Simulation summary

Within PBEsol, Fe replacing Ga (next to 4 P) in Ga<sub>3</sub>P<sub>2</sub>As (P3m1, trigonal) (site fraction 1/12) (remark: doubtful: the moment doesn't fit the electron count, so bands are partly filled on this k-mesh) is found to have a calculated HOMO-LUMO energy gap ΔE<sub>HL</sub> of 0.000 eV.
A neutral Cd vacancy defect (site 5 of 5) in ordered Mg<sub>0.375</sub>Cd<sub>0.625</sub>Se<sub>0.25</sub>Te<sub>0.75</sub> (R3m, rhombohedral) (supercell size: 48 atoms, reference: pure elements) was studied in PET-OMat-S (machine-learned potential), where its ΔE<sub>f</sub> equals 2.89 eV.
Within PBE, a neutral As vacancy defect (site 2 of 2) in aktashite (Cu<sub>6</sub>Hg<sub>3</sub>As<sub>4</sub>S<sub>12</sub>) (supercell size: 25 atoms, reference: pure elements) is found to have a ΔE<sub>f</sub> of 1.51 eV.
A two-dimensional crystal of TiSSe (R3m, rhombohedral) (3-layer slab) was studied in LDA, where its calculated smallest valence-to-conduction band gap at the same k-point equals 0.651 eV.
Neutral S on the Mo site (next to 6 Se) in MoSSe (P-6m2, hexagonal) (supercell size: 24 atoms, reference: pure elements) was studied in LDA (remark: doubtful: it includes the strain energy of another functional's geometry), where its ΔE<sub>f</sub> equals 4.91 eV.
Within HSE06@PBE, the (010) surface plane of BaSeS (Cc, monoclinic) (9.6 Å slab) is found to have an ionization potential of 4.94 eV.
Within PBEsol, a (001) slab of tungsten silicide (around 8 angstroms thick, outermost silicon swapped out for germanium) is found to have a mean nearest-neighbour distance of 2.610 Å, a thickness t measured between outermost atomic centres of 6.736 Å and a shortest interatomic distance between a substituted site and the remainder of the film of 2.700 Å.
The (11-20) surface of NbMoN2 (P-6m2) (5.8 Å film) was studied in PBEsol, where its calculated band gap equals 0.00 eV.